DFT results

Within PBEsol ΔSCF on r2SCAN+rVV10 geometries, a surface Hf atom (bonded to 7 O; 1.8 Å below the adsorbate-free surface's top heavy atom) beside intact adsorbed HfCl4 on hydroxylated m-HfO2(-111) slab with 2.3 singly coordinated and 2.3 bridge-bonded OH groups per nm² of surface (adsorbed at an areal density of 0.76/nm²) (remark: its lab check passed, but had no case like this; partly dissociated, with a bond stretched by over 18%; its calibration, in a metal, may not carry over; at best metastable, as a reacted form is lower; a bond of the surface opens; less sure for a transition metal in a compound) is found to have a core-level Hf 4f7/2 binding energy (from the vacuum level of the adsorbate-free surface, calibrated to one measured line) of 20.95 eV.